Calculations on a-Nb0.9Sc0.1O2.4/GaN with dielectric-dependent PBE0 (remark: a learned potential made the glass) yield a calculated insulator gap of 5.427 eV.

With r2SCAN+rVV10, we obtain for P-3m1 Ta2C (0001)/P-6m2 GaSe (0001) (remark: this method failed a lab check: work of separation) a work of separation of 1.79 J/m².